[DFT (r2SCAN)] Ni3Fe3B2(11-1) surface (space group P21, monoclinic): surface formation energy = 2.48 J m⁻²
[rev-vdW-DF2] tetraphosphorus triselenide (P4Se3) (space group R3m, rhombohedral): cell volume per atom = 25.7 Å³/atom
[r²SCAN+rVV10] Cs2OTe2 (space group Cc): cell volume per atom = 40.8 Å³/atom
[DFT (r2SCAN)] VSi2 (space group Ccce): mass per unit volume = 4.75 g cm⁻³, energy above the convex hull of competing phases = 11 meV atom⁻¹, energy of cohesion = 5.12 eV/atom, density of states at the Fermi energy = 0.56 per eV per atom [measured: VSi2 (C40, P6222): density 4.71 g/cm³ (calculated from X-ray cell)]
[DFT (r2SCAN)] BeGeN2 (space group P-4m2, tetragonal), temperature: 300: maximum directional lattice thermal conductivity at 300 K from the Boltzmann transport equation with r2SCAN = 140.61 W/mK, mean κ_lat at 300 K with no phonon–isotope scattering (r2SCAN phonon BTE) = 160.64 W/mK, four-phonon contribution to the total scattering rate of heat-carrying phonons at 300 K (BTE, r2SCAN) = 2.0 %, mean free path above which phonons carry half of the heat at 300 K (Boltzmann transport, r²SCAN) = 140.9 nm, BTE-calculated LTC along the a axis at 300 K using r2SCAN = 140.61 W/mK, b-axis κ_l at T = 300 K obtained by solving the BTE with the r²SCAN functional = 140.61 W/mK
[hybrid DFT (HSE06)] Ir2SnBaO6 (space group P63/m, hexagonal), temperature: 300: HSE06 κ_ph(300 K) along the crystallographic c axis from the Peierls–Boltzmann equation = 5.22 W/mK
[DFT (r2SCAN)] Bi4Y2Nd4Sr2O6Te (space group I4/mmm, tetragonal): cell volume per atom = 24.3 Å³/atom
[DFT (r2SCAN)] Al2BeSiN4 (space group I-42m, tetragonal): heat of formation = -1.47 eV/atom
[a photodiode's simulation (drift-diffusion, with HSE06's gap and carriers and r²SCAN+rVV10's spectrum)] InSbSe (space group Pnma, orthorhombic), wavelength: 980, thickness: 1000, diameter: 20, bias: 1, gap: HSE06, bands: hse06 (remark: for evenly absorbed light, since the calculation absorbs none): bandwidth (BW) as a photodiode = 8.30 GHz, J_sat = 1133.0 A/cm²
[r²SCAN+rVV10] Cs2ScReC6N6 (space group Fm-3m, cubic): bulk elastic modulus = 78 GPa
[r²SCANh] Pa3GaN6 (space group Cmc21, orthorhombic): heat of formation = -1.67 eV/atom
[hybrid DFT (HSE06)] Zn3N2 (space group C2/m): heat of formation = 0.10 eV/atom [measured: Zn3N2 (cubic D5_3 type, Ia-3): formation enthalpy -22.2 kJ/mol, or -0.046 eV/atom (298 K)]
[r²SCAN+rVV10] Sn3SeS2 (space group Pnma): heat of formation = -0.50 eV/atom
[r²SCAN+D4 with independent particles and HSE06's gap, at long wavelengths] Ge2SeS (space group P21/m, monoclinic): IPA birefringence Δn(0) in the static limit = 0.064, n(0) (IPA) = 3.33
[DFT (r2SCAN)] SrLiAsO4 (space group P63, hexagonal): high-frequency relative permittivity = 2.84, frequency of the lowest-lying optic mode at the zone centre = 64 1/cm, maximum phonon frequency ω_max at Γ (with NAC) = 909 1/cm, average frequency of the IR-active modes = 124 1/cm
[phonons alone in r²SCAN, at 300 K] K3O (space group P63/mcm, hexagonal), spin-orbit: if heavy: ρ_ph(300 K) = 33.46 μΩ·cm, r2SCAN electron mean free path at 300 K, including any spin-orbit correction = 15.9 nm